compound & space group & functional & result \\
\hline
iron cobalt silicide Fe$_2$CoSi & Pmmm, #47 & DFT-r2SCAN & principal component of the electric field gradient at the cobalt site 3.06 ×10²¹ V/m²; EFG asymmetry parameter η at the Co site 0.54; Co quadrupolar coupling constant C$_Q$ (absolute value) 31.0 MHz; highest NQR transition frequency for Co 6.44 MHz; principal component of the electric field gradient at the silicon site 1.78 ×10²¹ V/m²; EFG asymmetry parameter η at the Si site 0.68 \\
HfZr$_3$C$_2$S$_2$ & P3m1, #156 & DFT-r2SCAN & principal component of the electric field gradient at the hafnium site 3.53 ×10²¹ V/m²; EFG asymmetry parameter η at the Hf site 0.00; Hf quadrupolar coupling constant C$_Q$ (absolute value) 288 MHz; highest NQR transition frequency for Hf 61.6 MHz \\
AlTi4N2S & P-6m2 & DFT-r2SCAN & principal component of the electric field gradient at the aluminum site -4.41 ×10²¹ V/m²; EFG asymmetry parameter η at the Al site 0.00; Al quadrupolar coupling constant C$_Q$ (absolute value) 15.6 MHz; highest NQR transition frequency for Al 4.69 MHz; principal component of the electric field gradient at the nitrogen site 0.17 ×10²¹ V/m²; EFG asymmetry parameter η at the N site 0.00 \\
Mn$_3$OF$_8$ & Cc, #9 & r2SCAN+U & principal component of the electric field gradient at the oxygen site -11.9 ×10²¹ V/m²; EFG asymmetry parameter η at the O site 0.83; O quadrupolar coupling constant C$_Q$ (absolute value) 7.34 MHz; highest NQR transition frequency for O 2.00 MHz \\
intermetallic MgNi$_{11}$ & C2/m, #12 & DFT-r2SCAN & principal component of the electric field gradient at the magnesium site -0.11 ×10²¹ V/m²; EFG asymmetry parameter η at the Mg site 0.24; Mg quadrupolar coupling constant C$_Q$ (absolute value) 0.524 MHz; highest NQR transition frequency for Mg 0.156 MHz \\
CsZnScTe3 & Cmcm & r2SCAN+rVV10 & principal component of the electric field gradient at the cesium site 5.09 ×10²¹ V/m²; EFG asymmetry parameter η at the Cs site 0.30; Cs quadrupolar coupling constant C$_Q$ (absolute value) 0.422 MHz; highest NQR transition frequency for Cs 0.090 MHz; principal component of the electric field gradient at the zinc site -2.04 ×10²¹ V/m²; EFG asymmetry parameter η at the Zn site 0.75 \\
KBa2AcF8 & I-4m2 & DFT-r2SCAN & principal component of the electric field gradient at the fluorine site 0.98 ×10²¹ V/m²; EFG asymmetry parameter η at the F site 0.46 \\
strontium yttrium gold sulfide SrYAuS$_3$ & Cmcm, #63 & DFT-r2SCAN & principal component of the electric field gradient at the strontium site 2.15 ×10²¹ V/m²; EFG asymmetry parameter η at the Sr site 0.42; Sr quadrupolar coupling constant C$_Q$ (absolute value) 15.9 MHz; highest NQR transition frequency for Sr 2.61 MHz; principal component of the electric field gradient at the yttrium site 3.12 ×10²¹ V/m²; EFG asymmetry parameter η at the Y site 0.02 \\
rhombohedral MgTl₂GeCl₆ & R3̄ & r2SCAN+rVV10 & principal component of the electric field gradient at the thallium site 4.66 ×10²¹ V/m²; EFG asymmetry parameter η at the Tl site 0.00; principal component of the electric field gradient at the magnesium site 0.101 ×10²¹ V/m²; EFG asymmetry parameter η at the Mg site 0.00; Mg quadrupolar coupling constant C$_Q$ (absolute value) 0.486 MHz; highest NQR transition frequency for Mg 0.146 MHz \\
CoSiF$_6$ & R$\bar{3}$, #148 & r2SCAN+U & principal component of the electric field gradient at the fluorine site 14.5 ×10²¹ V/m²; EFG asymmetry parameter η at the F site 0.16 \\
Zr5O2N & C2/c & DFT-r2SCAN & principal component of the electric field gradient at the oxygen site -1.80 ×10²¹ V/m²; EFG asymmetry parameter η at the O site 0.55; O quadrupolar coupling constant C$_Q$ (absolute value) 1.11 MHz; highest NQR transition frequency for O 0.317 MHz; principal component of the electric field gradient at the nitrogen site -0.64 ×10²¹ V/m²; EFG asymmetry parameter η at the N site 0.62 \\
intermetallic DyAuSn & P6$_3$mc, #186 & DFT-r2SCAN & principal component of the electric field gradient at the tin site 9.52 ×10²¹ V/m²; EFG asymmetry parameter η at the Sn site 0.00 \\